| Crystal | Case | Functional | Remark | Thermodynamic energy threshold E<sub>thr</sub> at 0 K [eV] |
|---|---|---|---|---|
| gas-phase DEA pathway of HfCl<sub>3</sub>(NH<sub>3</sub>) with HfCl<sub>3</sub>⁻ as the ionic fragment and NH<sub>3</sub> as the neutral fragment | - | B2GP-PLYP-D3(BJ)//ωB97X-D3(BJ) | not checked against measurements | -0.31 |
| the gas-phase dissociative ionization e⁻ + SeOF → SeF + O⁺ + 2 e⁻ | - | CCSD(T)//ωB97X-D3(BJ) | not checked against measurements | 17.84 |
| gas-phase dipolar dissociation GeCl<sub>3</sub>(OCH<sub>2</sub>CF<sub>3</sub>) + e⁻ → GeCl<sub>3</sub>⁻ + OCH<sub>2</sub>CF<sub>3</sub>⁺ (rearranged) + e⁻ | - | ωB97M-V//ωB97X-D3(BJ) | not checked against measurements | 7.52 |
| gas-phase dissociative electron attachment e⁻ + Ir(hfac)(CO)2 → Ir(CO)2 + hfac⁻ | hfac: hexafluoroacetylacetonato | r2SCAN-D4//ωB97X-D3(BJ) | not checked against measurements | 0.84 |